formula, system, functional, remark, result
ZB AsGa, "(O_As + Se_As) complex, charge +1, spin 1/2, about Cs symmetry, nucleus: As with 4 Ga at 2.45 to 2.46 Å, 6.22 Å from the atom with the most spin, mean of 2 alike", PBEsol on HSE06 geometries, "this charge is never the stable one; rough, as it's sensitive to the k-mesh", quadrupole coupling eQVzz/h of ⁷⁵As -8.56 MHz
alpha-GaN, "(As_N + Fᵢ) complex, charge 0, spin 1/2, about Cs symmetry, nucleus: As with 1 F at 2.15 Å and 4 Ga at 2.30 to 2.40 Å, part of the defect and with the most spin", PBEsol on HSE06 geometries, this charge is never the stable one, quadrupole coupling eQVzz/h of ⁷⁵As 219 MHz; net spin on the atom (in its Voronoi cell) 0.333 electrons